First-principles data

Formula  Space group  Case  Functional  Remark  Result
cubic AuCa2Ga  Fm-3m  -  rMS-RPBEl  -  N(E) within ~0.2 eV of E_F 0.548 states/eV per atom; mean Fermi velocity ⟨v_F⟩ 8.211 10⁵ m/s
tetragonal NiRu2Y3  P4/mmm  -  LDA (VWN)  -  N(E) within ~0.2 eV of E_F 0.392 states/eV per atom
orthorhombic Ca2MgNi2(100) surface  Immm  8.3 Å film  HSE06  -  N(E) within ~0.2 eV of E_F 0.466 states/eV per atom
Nb2Pt  I4/mcm  -  HISS  -  N(E) within ~0.2 eV of E_F 0.579 states/eV per atom
trigonal Ge2LaNi2Zr  P-3m1  -  HSE06  -  N(E) within ~0.2 eV of E_F 0.349 states/eV per atom
tetragonal ScW(100) surface  P4/nmm  11.2 Å film  HISS  -  N(E) within ~0.2 eV of E_F 0.693 states/eV per atom
tetragonal Co2Ge2Zr  I4/mmm  -  HSE06  -  N(E) within ~0.2 eV of E_F 0.339 states/eV per atom
CuAl4  R-3m  (10-11) surface, 9.7 Å film  LDA  -  N(E) within ~0.2 eV of E_F 0.370 states/eV per atom
tetragonal Sc4SrZn5(110) surface  P4/mmm  4.8 Å film  r2SCAN  -  N(E) within ~0.2 eV of E_F 1.113 states/eV per atom
RuZn3  I4/mmm  (100) surface, 5.6 Å film  HSE06  -  N(E) within ~0.2 eV of E_F 0.583 states/eV per atom
Au3Cu2  C2/m  -  r2SCAN  -  N(E) within ~0.2 eV of E_F 0.268 states/eV per atom
Co2Pt  -  film, in (001) orientation,, about 11 Å thick  PBEsol  -  N(E) within ~0.2 eV of E_F 1.262 states/eV per atom; maximum atom-resolved spin moment 1.986 Bohr magnetons
Ag2H2F5  Immm  (010) surface, 9.6 Å film  PBEsol  -  N(E) within ~0.2 eV of E_F 0.586 states/eV per atom
rhombohedral BaLaTe2  R-3m  -  PBEsol  -  N(E) within ~0.2 eV of E_F 0.503 states/eV per atom; mean Fermi velocity ⟨v_F⟩ 5.051 10⁵ m/s; arithmetic mean of the Voigt and Reuss shear moduli 23.28 GPa; Hill-averaged Young's modulus 59.61 GPa; C11 74.53 GPa; C12 22.46 GPa
orthorhombic AsNiSb(010) surface  Pmn2_1  9.8 Å film  LDA  -  N(E) within ~0.2 eV of E_F 0.319 states/eV per atom
Sr3Cu2Ga7  C2/m  (100) surface, 13.7 Å film  r2SCAN  doubtful  N(E) within ~0.2 eV of E_F 0.360 states/eV per atom